Calculated properties

When Pmc21 AlInN2(100) [wurtzite (11-20)] on I-42d CuGaS2(101) is calculated with r²SCAN+rVV10 with HSE06 band edges, the valence band discontinuity ΔE_v (positive if higher in AlInN2) is -1.33 eV and the conduction band discontinuity ΔE_c (positive if higher in AlInN2) is -1.00 eV.
We ran r²SCAN+rVV10 with HSE06 band edges on the cubic ErAuSn(110)/tetragonal CuInS2(110) heterojunction (remark: 4f levels left out) and found that its valence band discontinuity ΔE_v (positive if higher in ErAuSn) is 1.15 eV and its conduction band discontinuity ΔE_c (positive if higher in ErAuSn) is -0.0103 eV.
When the cubic SrO(100)/tetragonal LaOCl(001) heterojunction is calculated with r²SCAN+rVV10 with HSE06 band edges, the valence band discontinuity ΔE_v (positive if higher in SrO) is 3.00 eV and the conduction band discontinuity ΔE_c (positive if higher in SrO) is 2.17 eV.
When the tetragonal AgAlTe2(110)/hexagonal MoSe2(0001) heterojunction is calculated with r²SCAN+rVV10 with HSE06 band edges, the valence band discontinuity ΔE_v (positive if higher in AgAlTe2) is -0.152 eV and the conduction band discontinuity ΔE_c (positive if higher in AgAlTe2) is 0.409 eV.
We ran r²SCAN+rVV10 with HSE06 band edges on the rhombohedral NaInSe2(01-12)/cubic HfO2(111) heterojunction and found that its valence band discontinuity ΔE_v (positive if higher in NaInSe2) is 1.89 eV and its conduction band discontinuity ΔE_c (positive if higher in NaInSe2) is -1.76 eV.
We ran r²SCAN+rVV10 with HSE06 band edges on the trigonal CaCd2Sb2(0001)/cubic InP(110) heterojunction and found that its valence band discontinuity ΔE_v (positive if higher in CaCd2Sb2) is 0.966 eV and its conduction band discontinuity ΔE_c (positive if higher in CaCd2Sb2) is 0.163 eV.
When the hexagonal WS2(0001)/cubic InAs(110) heterojunction, fit 2 is calculated with r²SCAN+rVV10 with HSE06 band edges, the valence band discontinuity ΔE_v (positive if higher in WS2) is -0.295 eV and the conduction band discontinuity ΔE_c (positive if higher in WS2) is 0.918 eV.
We ran r²SCAN+rVV10 with HSE06 band edges on the orthorhombic BaZnF4(110)/orthorhombic Si2N2O(100) heterojunction and found that its valence band discontinuity ΔE_v (positive if higher in BaZnF4) is -1.87 eV and its conduction band discontinuity ΔE_c (positive if higher in BaZnF4) is -1.36 eV.
When Fm-3m KCl(100) on Fdd2 PtF4(010) is calculated with r²SCAN+rVV10 with HSE06 band edges, the valence band discontinuity ΔE_v (positive if higher in KCl) is 1.61 eV and the conduction band discontinuity ΔE_c (positive if higher in KCl) is 4.90 eV.
We ran r²SCAN+rVV10 with HSE06 band edges on the cubic AlAs(111)B/rhombohedral Al2O3(0001) heterojunction, fit 2 and found that its valence band discontinuity ΔE_v (positive if higher in AlAs) is 2.94 eV and its conduction band discontinuity ΔE_c (positive if higher in AlAs) is -3.28 eV.
We ran r²SCAN+rVV10 with HSE06 band edges on the orthorhombic Sr2GeSe4(010)/cubic CdS(110) heterojunction and found that its valence band discontinuity ΔE_v (positive if higher in Sr2GeSe4) is 0.723 eV and its conduction band discontinuity ΔE_c (positive if higher in Sr2GeSe4) is 1.25 eV.
We ran r²SCAN+rVV10 with HSE06 band edges on the tetragonal AuBr(001)/cubic AlSb(110) heterojunction and found that its valence band discontinuity ΔE_v (positive if higher in AuBr) is -0.963 eV and its conduction band discontinuity ΔE_c (positive if higher in AuBr) is -0.0132 eV.